Nb2N3 (P-3m1), (10-10) surface, 10.4 Å film / LDA (remark: doubtful: it includes the strain energy of another functional's geometry) / surface energy γ 2.6 J/m²
trigonal CdHgSTe (P3m1), (11-20) surface plane, 8.7 Å film / PBE (remark: doubtful: it includes the strain energy of another functional's geometry) / surface energy γ 0.1 J/m²
monoclinic CaZrCo4Si4 (C2/m), (010) surface plane, 7.6 Å film / PBEsol / surface energy γ 2.4 J/m²
orthorhombic ordered Sc0.8Al0.2N (Immm), (010) surface plane, 6.6 Å film / PBEsol / surface energy γ 1.3 J/m²
zinc-blende AlAs, (110) surface plane, 8.0 Å film / revPBE+D3(BJ) / surface energy γ 1.1 J/m²
monoclinic RbK5Cl6 (C2/m), (010) surface plane, 13.4 Å film / PBEsol / surface energy γ 0.3 J/m²
L10 AuAg, (110) surface plane, 4.1 Å film / MACE-MPA-0 (machine-learned potential) / surface energy γ 0.8 J/m²
tetragonal ordered Sn0.5Si0.5O2 (P-421m), (100) surface plane, 4.5 Å film / PBEsol+D3(BJ) (remark: doubtful: it includes the strain energy of another functional's geometry) / surface energy γ 1.0 J/m²
orthorhombic WP2, (010) surface plane, 5.6 Å film / LDA (remark: doubtful: it includes the strain energy of another functional's geometry) / surface energy γ 1.8 J/m²
chalcopyrite-type ZnSiP2, (110) surface plane, 5.7 Å film / PBE (remark: doubtful: it includes the strain energy of another functional's geometry) / surface energy γ 0.8 J/m²
orthorhombic HfPtSi (Pnma), (010) surface plane, 3.9 Å film / PBEsol / surface energy γ 2.3 J/m²
monoclinic Fe5Co2 (C2/m), (110) surface plane, 7.7 Å film / PET-OMat-S (machine-learned potential) / surface energy γ 2.6 J/m²
cubic LiPd2Sn (Fm-3m), (110) surface plane, 4.5 Å film / RPBE (remark: doubtful: it includes the strain energy of another functional's geometry) / surface energy γ 0.8 J/m²
cubic Al2Ti (Fm-3m), (111) surface plane, 7.1 Å film / vdW-DF-cx (remark: doubtful: it includes the strain energy of another functional's geometry) / surface energy γ 1.1 J/m²
tetragonal SrFe2As2 (I4/mmm), (101) surface plane, 3.8 Å film / PBE (remark: doubtful) / surface energy γ 1.1 J/m²
D022 TiAl3, (100) surface plane, 11.5 Å film / PBE / surface energy γ 1.8 J/m²
B2 LiAg, (110) surface plane, 11.1 Å film / r²SCAN+D3(BJ) / surface energy γ 1.0 J/m²
MoGeSi (I4mm), (110) surface, 6.9 Å film / revPBE (remark: doubtful: it includes the strain energy of another functional's geometry) / surface energy γ 1.8 J/m²
orthorhombic CsSrCl3 (Cmcm), (110) surface plane, 8.3 Å film / PBEsol / surface energy γ 0.3 J/m²
tetragonal YFe2Si2 (I4/mmm), (100) surface plane, 7.8 Å film / PBE (remark: doubtful: it includes the strain energy of another functional's geometry) / surface energy γ 2.4 J/m²
tetragonal CrFeAs (P4/nmm), (100) surface plane, 8.9 Å film / PBEsol (remark: doubtful) / surface energy γ 2.1 J/m²
dhcp Al (P63/mmc), (10-10) surface plane, 7.4 Å film / PET-OMAD-S (machine-learned potential) / surface energy γ 1.0 J/m² [experiment: Al (Fm-3m): mean surface energy 1.08 J/m² (at the melting point)]
orthorhombic NiSb2 (Pnnm), (010) surface plane, 6.3 Å film / MACE-MPA-0 (machine-learned potential) / surface energy γ 0.6 J/m²
tetragonal SnTiO4 (I41md), (110) surface plane, 9.5 Å film / rVV10 (remark: doubtful: it includes the strain energy of another functional's geometry) / surface energy γ 1.2 J/m²
wurtzite GaN (P63mc), (10-10) surface plane, 5.6 Å film / Stillinger-Weber (force field) / surface energy γ 2.1 J/m²
rhombohedral HgMgSeTe (R3m), (11-20) surface plane, 6.7 Å film / PBE+D3(BJ) (remark: doubtful: it includes the strain energy of another functional's geometry) / surface energy γ 0.5 J/m²
trigonal VMoN2 (P-3m1), (10-10) surface plane, 9.6 Å film / r²SCAN / surface energy γ 2.2 J/m²
trigonal PtNi2Si6 (P-3m1), (11-20) surface plane, 5.9 Å film / r²SCAN (remark: doubtful: it includes the strain energy of another functional's geometry) / surface energy γ 1.3 J/m²
MgZn3S2Se2 (P3m1), (11-20) surface, 8.0 Å film / PBEsol+D3 (remark: doubtful: it includes the strain energy of another functional's geometry) / surface energy γ 0.6 J/m²
corundum-type Ti2O3 (R-3c), (0001) surface, 7.0 Å film / PBE (remark: doubtful: it includes the strain energy of another functional's geometry) / surface energy γ 1.7 J/m²
S phase (MgCuAl2), (001) surface plane, 10.6 Å film / r²SCAN / surface energy γ 1.6 J/m²
orthorhombic LiGaSSe (Pmn21), (100) surface plane, 5.8 Å film / PBEsol / surface energy γ 0.4 J/m²